{"formula": "ZnH4C4O4", "sg": "C2", "xc": "r²SCAN", "remark": "signs depend on the cell's orientation", "piezoelectric stress coefficient (e14) [C/m²]": 0.00, "piezoelectric stress coefficient (e16) [C/m²]": 0.33, "piezoelectric stress coefficient (e21) [C/m²]": 0.22, "piezoelectric stress coefficient (e22) [C/m²]": 0.20, "piezoelectric stress coefficient (e23) [C/m²]": 0.08, "piezoelectric stress coefficient (e25) [C/m²]": 0.07}
{"formula": "Sb2Te3", "sg": "C2/m", "xc": "HSE06 + SOC", "undoped Seebeck coefficient (300 K) [μV/K]": -24, "undoped Seebeck coefficient (600 K) [μV/K]": -39, "undoped Seebeck coefficient (900 K) [μV/K]": -50}
{"formula": "InO(OH)", "sg": "Pmn21", "xc": "r²SCAN", "rms displacement along one axis at 0 K (In) [Å]": 0.033, "rms displacement along one axis at 0 K (O) [Å]": 0.055, "rms displacement along one axis at 0 K (H) [Å]": 0.116}
{"formula": "HfZr2B6", "sg": "P6/mmm", "xc": "r²SCAN", "plasma energy (a) [eV]": 4.7, "plasma energy (c) [eV]": 4.5}
{"formula": "BaSrZnS3", "sg": "Pnma", "case": "at 300 K", "xc": "r2SCAN+rVV10", "frequency below which heat is carried (50%) [cm-1]": 45, "frequency below which heat is carried (90%) [cm-1]": 112}
{"formula": "BiInTe2", "sg": "R3m", "case": "electrons", "xc": "r2SCAN + SOC", "remark": "The undoped crystal's own electrons and holes change the coefficient by 10 μV/K or more up to 10²⁰ per cm³ at 300 K, up to 10²⁰ at 600 K and up to 10²⁰ at 900 K, and the second set's often at heavier doping and lower temperature too. Those values, of which some even have their sign reversed, hang on the overlap, and on giving electrons and holes the same relaxation time. r2SCAN can close a real gap. HSE06 gives these bands no gap", "highest power factor over relaxation time (with a coefficient of at least 100 microvolt per K, 600 K) [×10¹⁰ W/(m K² s)]": 46}
{"formula": "CeY4N5", "sg": "I4/m", "xc": "r²SCAN", "highest phonon frequency [cm-1]": 526, "mean phonon frequency [cm-1]": 278, "Debye temperature of the mean phonon frequency [K]": 533, "widest phonon gap [cm-1]": 0, "zero point energy [meV/atom]": 51.6, "isochoric specific heat at 298 K [J/(g K)]": 0.374}
{"formula": "Ca3AuIn3Ge2", "sg": "P-62m", "xc": "r²SCAN", "phonon energy below which half of the resistivity at 77 K lies [meV]": 12}
{"formula": "WMo3Te2S6", "sg": "P-6m2", "xc": "r2SCAN + SOC", "remark": "The undoped crystal's own electrons and holes change the coefficient by 10 μV/K or more up to 10²⁰ per cm³ at 300 K, up to 10²⁰ at 600 K and up to 10²¹ at 900 K, and the second set's often at heavier doping and lower temperature too. Those values, of which some even have their sign reversed, hang on the overlap, and on giving electrons and holes the same relaxation time. r2SCAN can close a real gap", "undoped Seebeck coefficient (a, 300 K) [μV/K]": 20, "undoped Seebeck coefficient (a, 600 K) [μV/K]": 10, "undoped Seebeck coefficient (a, 900 K) [μV/K]": -1, "undoped Seebeck coefficient (c, 300 K) [μV/K]": -162, "undoped Seebeck coefficient (c, 600 K) [μV/K]": -654, "undoped Seebeck coefficient (c, 900 K) [μV/K]": -560}
{"formula": "Ru5Si3", "sg": "Pbam", "xc": "r²SCAN", "rms displacement along one axis at 0 K (Ru) [Å]": 0.033, "rms displacement along one axis at 0 K (Si) [Å]": 0.049}
{"formula": "HgTe", "sg": "P3221", "xc": "r2SCAN+rVV10", "highest phonon frequency [cm-1]": 180, "highest longitudinal phonon frequency at gamma [cm-1]": 176, "mean phonon frequency [cm-1]": 80, "Debye temperature of the mean phonon frequency [K]": 154, "widest phonon gap [cm-1]": 26, "zero point energy [meV/atom]": 15.0, "measured": "HgTe (F-43m): Debye temperature 138 K; HgTe (cubic, F-43m): zone-centre LO phonon 138 cm⁻¹"}
{"formula": "AgZn2GaSe4", "sg": "Pm", "case": "electron carriers", "xc": "r2SCAN + SOC", "remark": "The undoped crystal's own electrons and holes change the coefficient by 10 μV/K or more up to 10¹⁸ per cm³ at 300 K, up to 10¹⁹ at 600 K and up to 10¹⁹ at 900 K, and the second set's often at heavier doping and lower temperature too. Those values hang on the gap, and on giving electrons and holes the same relaxation time. r2SCAN usually makes a gap too narrow. HSE06 gives these bands a gap of 0.53 eV", "Seebeck coefficient at 900 K (doping 1e+18 per cm³) [μV/K]": -66, "Seebeck coefficient at 900 K (doping 1e+19 per cm³) [μV/K]": -85, "Seebeck coefficient at 900 K (doping 1e+20 per cm³) [μV/K]": -84}
{"formula": "ordered Ga0.5Al0.5Sb", "sg": "P-4m2", "xc": "r2SCAN+rVV10", "rms displacement along one axis at 0 K (Ga) [Å]": 0.045, "rms displacement along one axis at 0 K (Al) [Å]": 0.054, "rms displacement along one axis at 0 K (Sb) [Å]": 0.039}
{"formula": "CuCrP2S6", "sg": "P2_1/c", "xc": "r2SCAN+rVV10", "vibrational free energy (50 K) [meV/atom]": 51, "vibrational free energy (100 K) [meV/atom]": 48, "vibrational free energy (200 K) [meV/atom]": 36, "vibrational free energy (298 K) [meV/atom]": 14, "vibrational free energy (600 K) [meV/atom]": -91, "vibrational free energy (1000 K) [meV/atom]": -288}
{"formula": "TeO2", "sg": "Ima2", "xc": "r²SCAN", "remark": "signs depend on the cell's orientation", "piezoelectric stress coefficient (e15) [C/m²]": -0.98, "piezoelectric stress coefficient (e24) [C/m²]": -0.35, "piezoelectric stress coefficient (e31) [C/m²]": 0.14, "piezoelectric stress coefficient (e32) [C/m²]": 0.17, "piezoelectric stress coefficient (e33) [C/m²]": 0.36}
{"formula": "NaSbP2S6", "sg": "P2_1", "case": "electron carriers", "xc": "HSE06 + SOC", "highest power factor over relaxation time (300 K) [×10¹⁰ W/(m K² s)]": 5.3, "highest power factor over relaxation time (600 K) [×10¹⁰ W/(m K² s)]": 10, "highest power factor over relaxation time (900 K) [×10¹⁰ W/(m K² s)]": 12}
{"formula": "GaGeAsS", "sg": "P3m1", "case": "at a temperature of 600 K", "xc": "r2SCAN+rVV10", "frequency below which heat is carried (50%) [cm-1]": 64, "frequency below which heat is carried (90%) [cm-1]": 122}
{"formula": "SrCoSi", "sg": "P4/nmm", "xc": "r²SCAN", "plasma energy (a) [eV]": 3.2, "plasma energy (c) [eV]": 3.5}
{"formula": "AgSiBO4", "sg": "I-4", "xc": "r²SCAN", "highest phonon frequency [cm-1]": 1138, "highest longitudinal phonon frequency at gamma [cm-1]": 1138, "mean phonon frequency [cm-1]": 522, "Debye temperature of the mean phonon frequency [K]": 1001, "widest phonon gap [cm-1]": 141, "zero point energy [meV/atom]": 97.1}
{"formula": "Ba3Zr2TiO9", "sg": "P-3m1", "case": "at 600 K", "xc": "r²SCAN", "cubic forces at classical thermal displacements percent of harmonic": 19, "four phonon percent of heat carrying phonons scattering": 19, "tunnelling percent of conductivity": 34}
{"formula": "MoSeS", "sg": "P-6m2", "case": "hole carriers", "xc": "HSE06 + SOC", "Seebeck coefficient at 300 K (doping 1e+18 per cm³) [μV/K]": 541, "Seebeck coefficient at 300 K (doping 1e+19 per cm³) [μV/K]": 343, "Seebeck coefficient at 300 K (doping 1e+20 per cm³) [μV/K]": 153, "Seebeck coefficient at 300 K (doping 1e+21 per cm³) [μV/K]": 36}
{"formula": "Cd3TeS2", "sg": "Fdd2", "xc": "r2SCAN+rVV10", "rms displacement at 298 K (Cd, a) [Å]": 0.148, "rms displacement at 298 K (Cd, b) [Å]": 0.143, "rms displacement at 298 K (Cd, c) [Å]": 0.144, "rms displacement at 298 K (Te, a) [Å]": 0.134, "rms displacement at 298 K (Te, b) [Å]": 0.129, "rms displacement at 298 K (Te, c) [Å]": 0.132}
{"formula": "Ta2Ru3Sn2", "sg": "R3m", "xc": "r²SCAN", "electron Frohlich coupling": 0.246, "electron polaron binding [meV]": 7.6, "electron polaron mass [m_e]": 0.33, "hole Frohlich coupling": 0.381, "hole polaron binding [meV]": 12, "hole polaron mass [m_e]": 0.77}
{"formula": "RbBiS2", "sg": "R-3m", "xc": "r2SCAN + SOC", "remark": "The undoped crystal's own electrons and holes change the coefficient by 10 μV/K or more up to 10¹⁸ per cm³ at 900 K, and the second set's often at heavier doping and lower temperature too. Those values hang on the gap, and on giving electrons and holes the same relaxation time. r2SCAN usually makes a gap too narrow. HSE06 gives these bands a gap of 1.49 eV", "undoped carriers of each sign (900 K) [per cm³]": 2e+17}
{"formula": "half-Heusler MgCuBi", "sg": "F-43m", "xc": "r2SCAN + SOC", "remark": "The undoped crystal's own electrons and holes change the coefficient by 10 μV/K or more up to 10²¹ per cm³ at 300 K, up to 10²¹ at 600 K and up to 10²¹ at 900 K, and the second set's often at heavier doping and lower temperature too. Those values, of which some even have their sign reversed, hang on the overlap, and on giving electrons and holes the same relaxation time. r2SCAN can close a real gap. HSE06 gives these bands no gap", "undoped conductivity over relaxation time (300 K) [×10¹⁸ per Ω m s]": 180, "undoped conductivity over relaxation time (600 K) [×10¹⁸ per Ω m s]": 180, "undoped conductivity over relaxation time (900 K) [×10¹⁸ per Ω m s]": 190}
{"formula": "sulvanite Cu3NbTe4", "sg": "P-43m", "xc": "r²SCAN", "band gap's slope at 300 K (by vibrations at a fixed lattice) [meV/K]": -0.22, "band gap's zero point shift (by vibrations at a fixed lattice) [meV]": -20, "band gap's shift at 300 K (by vibrations at a fixed lattice) [meV]": -73}
{"formula": "Sr2MgBiP", "sg": "Cmc2_1", "case": "electron carriers", "xc": "r2SCAN + SOC", "remark": "The undoped crystal's own electrons and holes change the coefficient by 10 μV/K or more up to 10¹⁸ per cm³ at 900 K, and the second set's often at heavier doping and lower temperature too. Those values hang on the gap, and on giving electrons and holes the same relaxation time. r2SCAN usually makes a gap too narrow. HSE06 gives these bands a gap of 0.95 eV", "highest power factor over relaxation time (with a coefficient of at least 100 microvolt per K, 300 K) [×10¹⁰ W/(m K² s)]": 3.6, "highest power factor over relaxation time (with a coefficient of at least 100 microvolt per K, 600 K) [×10¹⁰ W/(m K² s)]": 10, "highest power factor over relaxation time (with a coefficient of at least 100 microvolt per K, 900 K) [×10¹⁰ W/(m K² s)]": 22}
{"formula": "InTe", "sg": "P-6m2", "case": "at a temperature of 600 K", "xc": "r2SCAN+rVV10", "median free path (heat carriers) [nm]": 38, "median speed (heat carriers) [km/s]": 1.4, "median lifetime (heat carriers) [ps]": 21}
{"formula": "ordered InSb0.25As0.75", "sg": "P-43m", "xc": "r2SCAN+rVV10", "nearest neighbours (In–As) [Å]": 2.65, "nearest neighbours (In–Sb) [Å]": 2.77}
{"formula": "CuAu2InO6", "sg": "C2/c", "case": "hole carriers", "xc": "HSE06 + SOC", "highest power factor over relaxation time (300 K) [×10¹⁰ W/(m K² s)]": 13, "highest power factor over relaxation time (600 K) [×10¹⁰ W/(m K² s)]": 20, "highest power factor over relaxation time (900 K) [×10¹⁰ W/(m K² s)]": 23}
{"formula": "Ba2InAsS5", "sg": "Cmc2_1", "xc": "r2SCAN + SOC", "undoped conductivity over relaxation time (a, 900 K) [×10¹⁸ per Ω m s]": 0.0023, "undoped conductivity over relaxation time (b, 900 K) [×10¹⁸ per Ω m s]": 6.3e-05, "undoped conductivity over relaxation time (c, 900 K) [×10¹⁸ per Ω m s]": 0.00053}
{"formula": "Sn3Se4", "sg": "R-3m", "case": "at a temperature of 300 K", "xc": "r2SCAN+rVV10", "frequency below which heat is carried in 100 nm grains (50%) [cm-1]": 46, "frequency below which heat is carried in 100 nm grains (90%) [cm-1]": 80}